DFT results

* Sr2Ir3Pt3B4 (P6/mmm): DFT (r2SCAN) formation energy -0.5 eV per atom
* Ta3NiN (Cmcm): DFT (r2SCAN) volume 14 Å³ per atom
* UNpCl8 (I-4): r²SCAN+U magnetic moment 0.5 μB per atom
* ScRh2Al (Fm-3m): DFT (r2SCAN) theoretical band gap 0.0 eV
* Ag2NiFeF7 (Imma): r²SCAN+U magnetic moment 0.3 μB per atom; vs lab value: saturation moment per atom 0.191 μB (spontaneous moment, extrapolated to 0 K, magnetisation)
* GeAs2Te4 (C2/m): hybrid DFT (HSE06) theoretical band gap 0.5 eV
* BaCoSi2O6 (C2/c): r²SCAN+U formation energy -2.8 eV per atom
* silver diphosphide (AgP2) (P2_1/c): r²SCAN+rVV10 bulk modulus 78 GPa
* Ni3Be8B (R3m): DFT (r2SCAN) volume 8 Å³ per atom
* NiMnF4 (I4_1md): r²SCAN+U theoretical band gap 3.4 eV
* MgNiIrGa (F-43m): DFT (r2SCAN) shear modulus 54 GPa, Young's modulus 145 GPa
* Ba2MgCoO6 (Fm-3m): DFT (r2SCAN) magnetic moment 0.3 μB per atom
* lead tetrafluoride (PbF4) (I4/mmm): r²SCANh theoretical band gap 3.8 eV
* Ti3BeBO (Cmcm): DFT-PBE volume 11 Å³ per atom
* CsLu2F7 (Cmmm): DFT-PBE magnetic moment 0.0 μB per atom
* UCo2Be2 (I4/mmm): DFT-PBE volume 12 Å³ per atom
* Ti2NbAl (Fm-3m): DFT (r2SCAN) (remark: the magnetic order is undecided) largest atomic moment 0.20 μB, magnetisation 0.00 T, size of the spin polarisation at Fermi level 0.0 %, lead of parallel spins over the best other order 0.0 meV per magnetic atom
* gallium tantalate (GaTaO4) (P2_12_12): hybrid DFT (HSE06) theoretical least direct gap 4.59 eV
* Tl2SiCl6 (Fm-3m): DFT (r2SCAN) formation energy -1.3 eV per atom
* V2SnSb3 (Cmcm): DFT (r2SCAN) largest atomic moment 1.95 μB, magnetisation 0.00 T, size of the spin polarisation at Fermi level 0.0 %, lead of parallel spins over the best other order -83 meV per magnetic atom
* TiHg (P4/mmm): DFT (r2SCAN) shear modulus 52 GPa, Young's modulus 136 GPa
* shortite Na2Ca2(CO3)3: an optimally tuned hybrid (PBE-based) theoretical excess of the least direct gap over the band gap, by the optimally tuned hybrid 0.00 eV, tuned share of exact exchange at short range 38.2 %, spread of the Wannier function that it's tuned on 2.05 Å²
* Sr3CdCl8 (R-3m): vdW-DF3-opt2 formation energy -2.3 eV per atom
* Cu4Be3B3S10 (C2): DFT-PBE bulk modulus 101 GPa
* LiCrV6O8 (C2/m): r²SCAN+U density 5.22 g/cm³, energy above competing phases 36 meV/atom
* KPdF3 (I4/mcm): DFT (r2SCAN) density 4.42 g/cm³, energy above competing phases -26 meV/atom, cohesive energy 3.65 eV/atom; vs lab value: KPdF3 (orthorhombic, GdFeO3 type, Pnma): density 4.4 g/cm³ (calculated from X-ray cell)
* enargite-type copper thiophosphate, gap: HSE06, wavelength: 589, thickness: 500: r²SCAN with independent particles and HSE06's gap, at 589 nm refractive index at 589 nm 3.06, birefringence at 589 nm 0.038
* Li3Ni2In3O8 (F222), ion: Li, by: vacancy: the learned potential PET-OMat (on structures that it relaxed and DFT didn't) migration barrier for Li by vacancies, by a learned potential 1.00 eV, migration barrier for Li by vacancies in all three directions, by a learned potential 1.00 eV
* ZrSnTe (P4/nmm): r²SCAN+rVV10 formation energy -0.8 eV per atom
* Cs2CoO3 (C2/m): r²SCAN+U largest atomic moment 2.84 μB, magnetisation 0.00 T, lead of parallel spins over the best other order -289.3 meV per magnetic atom
* Dy3Au3Sb4 (I-43d): DFT-PBE (remark: 4f levels left out) theoretical band gap 0.6 eV
* TaZnCN (P63mc): r²SCAN+rVV10 volume 12 Å³ per atom